Calculated properties

wurtzite GaN in P63mc, Fe on Ga's site next to interstitial N, charge -1, spin 3/2, about Cs symmetry, nucleus: Ga with 5 N at 1.92 to 2.03 Å, 3.17 Å from the atom with the most spin
functional: hybrid DFT (HSE06)
CQ(⁶⁹Ga): 28.8 MHz
quadrupole asymmetry parameter: 0.15
site spin magnetisation (Voronoi-cell integration): 0.004 electrons
l = 0 projected spin population in the atom's PAW sphere: 0.003 electrons
local p-channel spin population (PAW-sphere projection): 0.005 electrons
d-orbital spin population in the atom's PAW sphere: -0.003 electrons

beta-Ga2O3, tin-vacancy pair (Sn_Ga–V_Ga), charge -1, spin 1/2, on the Ga site with 4 O at a mean 1.84 Å and the Ga site with 4 O at a mean 1.84 Å, about Cs symmetry, nucleus: Ga with 4 O at 1.83 to 1.86 Å, 3.27 Å from the atom with the most spin, mean of 2 alike
functional: DD-PBE0 on HSE06 geometries
remark: this charge is never the stable one
CQ(⁶⁹Ga): 13.6 MHz
site spin magnetisation (Voronoi-cell integration): -0.001 electrons